DFT results

Q: What does GGA-PBEsol give for Mn2CoAl3 (P4/mmm, No. 123) (+3% equibiaxial strain in (001))?
A: The electronic DOS in a window of about ±0.2 eV centered on the Fermi energy is 0.674 states/eV per atom, the spin polarisation near the Fermi level is -58.56 %, the maximum spin magnetic moment on a single atom is 1.900 μB, the MCA energy (positive for easy-axis anisotropy) is 0.089 meV per atom, the magneto-crystalline anisotropy energy (MAE) per volume (positive values favour an easy axis) is 1.173 MJ/m³ and the orbital part of the moment on the most strongly magnetic element is 0.040 μB.